Calculated properties

Cd2TiO4 in #55, lattice fixed to that of Cd2SnO4
functional: SevenNet-l3i5 (machine-learned potential)
lowest zone-centre optic mode frequency (negative when imaginary): -249.0 cm^-1

SnSi3O8 in Immm
functional: rigid-ion Morse (force field)
lowest zone-centre optic mode frequency (negative when imaginary): -207.1 cm^-1